Simulation summary

r2SCAN+DMFT at 600 K with a fixed double counting gives MnNiSi in Pnma, no. 62 (double counting: fixed, kelvin: 600) a percentage of magnetic-ion-derived states at the poorer edge of the DMFT gap E_g, reported as 0 if E_g is zero or set by a wide band of 0.00 %. r2SCAN+DMFT at 600 K with a fixed double counting gives Y₂Co₉Si in Immm, no. 71 (double counting: fixed, kelvin: 600) a percentage of magnetic-ion-derived states at the poorer edge of the DMFT gap E_g, reported as 0 if E_g is zero or set by a wide band of 0.00 %. r2SCAN+DMFT at 600 K with a fixed double counting gives L12 Fe3Pt in Pm-3m (double counting: fixed, kelvin: 600) a percentage of magnetic-ion-derived states at the poorer edge of the DMFT gap E_g, reported as 0 if E_g is zero or set by a wide band of 0.00 %. r2SCAN+DMFT at 600 K with a fixed double counting predicts that Mn₃Fe₂Ge₃ in P6₃/mcm, no. 193 (double counting: fixed, kelvin: 600) has a percentage of magnetic-ion-derived states at the poorer edge of the DMFT gap E_g, reported as 0 if E_g is zero or set by a wide band of 0.00 %.